{"compound": "N vacancy with 2 F atoms added near the interface between Al2O3 and GaN(0001)", "system": "0.9 Å into the GaN from its (000-1) nitrogen-face interface with Al2O3 (interface 2)", "method": "r2SCAN", "remark": "one site in one model; a lower state of another sort isn't counted; includes a wider rearrangement of the stack; its depth differs with its charge; not checked against measurements", "binding energy (positive if bound) relative to 2 separate atoms of interstitial F 5.1 Å into the GaN (Fermi level at the VBM of GaN) [eV]": 9.07}